ordered W0.6Mo0.4Si2 (I4/mmm, #139), As atom occupying a Si lattice site (As_Si) (site 3 of 5), 10% As-doped; PBEsol; electronic DOS in a window of about ±0.4 eV centered on the Fermi energy 0.200 states/eV per atom
Ba2Sr3Ca (Amm2, #38); HSE06; VRH shear modulus G 5.24 GPa; VRH-averaged elastic modulus E 13.42 GPa; max. Γ phonon freq. (computed cell) 98.66 cm-1; ΔE_mix vs. P-62m Ba5Ca and P-62m Sr5Ca 8.913 meV per atom; VRH Poisson's ratio 0.281; longitudinal wave speed c_L in a polycrystal 2.511 km/s
VNi2Al (P4/mmm); PBEsol; heat of formation -0.40 eV per atom
Na4LiSbO5 (Cm); AM05 (remark: doubtful); harmonic average of the effective mass of holes over crystal directions 6.872 m₀
ordered CdGa4P4Se0.5S0.5 (Pm, #6); LDA; calculated energy band gap 1.18 eV
ordered AlP0.6As0.2Sb0.2 (R3m, #160), Ge atom occupying an As lattice site (Ge_As), substituted fraction x = 1/4; PBEsol (remark: doubtful: the moment doesn't fit the electron count, so bands are partly filled on this k-mesh); calculated occupied-unoccupied gap 0.000 eV
(0 1 0) KSnH surface (P21/m, #11), 6.9 Å slab; r2SCAN; E_vac − E_CBM 1.36 eV
(1 1 0) Ca5AuZn4 surface (P4/mmm, #123), 10.2 Å slab; r2SCAN; calculated energy band gap 0.00 eV
KN2O2SF5 (P21/m), Cl substituting for S, 1 in 4; DD-r2SCANH; calculated maximum gap around the Fermi energy 5.234 eV; calculated occupied-unoccupied gap 5.234 eV; total spin moment m_s of the cell 1 μB; largest local spin magnetic moment μ_spin 0.486 μB
HfZr2Se3Te3, Sb atom occupying a Te lattice site (Sb_Te) (site 3 of 3) in a sheet, substituted fraction x = 1/9; HSE06 (remark: doubtful); E_vac − E_F 5.42 eV
K2ScRuO6 (Fm-3m, #225), Sr atom occupying a K lattice site (Sr_K), substituted fraction x = 1/8; LDA (remark: doubtful); energy of substitution -4.05 eV
(0 0 1) HfZr5In6 surface (Immm, #71), 19.8 Å slab; HISS (remark: doubtful: it includes the strain energy of another functional's geometry); surface energy 1.43 J m-2
TaWCN (P-6m2), (11-20) surface, 4.4 Å film; r2SCAN; nearest-neighbor distance averaged over all atoms 2.086 Å; film thickness measured between the outermost atomic centers 2.822 Å; shortest interatomic distance d_min 2.025 Å
Ti4As3 (I-43d, #220), Zn atom occupying an As lattice site (Zn_As), substituted fraction x = 1/12; PET-OMAD-S (machine-learned potential); energy of substitution 1.69 eV
GaP (P42/mnm, #136); r2SCAN-L; heat of formation -0.41 eV per atom [lab value: GaP (sphalerite, F-43m): formation enthalpy -24.8 kcal/mol (298 K, from cell with red phosphorus, emf)]
(1 0 0) AlSb surface (P42/mnm, #136), 15.0 Å slab; BLYP; E_vac − E_CBM 4.40 eV [lab value: AlSb (zincblende, F-43m): electron affinity 3.64 eV (300 K)]